With CCSD(T)//ωB97X-D3(BJ), we obtain for gaseous Hf(SiH3)4 (name: tetrakis(silyl)hafnium) (remark: not checked against measurements) a vertical IP of 9.17 eV, an adiabatic ionization potential with rearrangement of the cation of 7.02 eV, an EA_vert of 1.90 eV, an adiabatic EA of 2.21 eV and a vertical photodetachment energy of the anion of 2.37 eV.